Calculated properties

## Sn3Ge2Si7 (Cm, no. 8), As-on-Ge substitution (next to 4 Si), 1/6 substitution
r2SCAN+SOC results
density of states N(E) averaged over approximately EF ± 0.4 eV: 0.186 states/eV per atom

## Ge2SbAsF10 (P1, no. 1)
evGW@r2SCAN results
computed band-gap energy: 7.80 eV